When SnHf3O8 (I-42m) ((001) in-plane biaxial strain of +3.6%, no out-of-plane cell relaxation) is calculated with r²SCAN (remark: without LO-TO splitting), the top optical phonon is 667 cm⁻¹.